DFT results

r²SCAN gives Be4HfNb (F-43m) a calculated E_gap of 0.00 eV.